First-principles data

compound	space group	method	remark	electron effective mass [m_e]
Pb$_{5}$STe$_{3}$Se	Imm2	r2SCAN	-	0.19
Pb$_{10}$Mg$_{2}$Te$_{5}$Se$_{6}$S	I4mm	N12	doubtful: the gap is so narrow that the bands may be inverted	0.14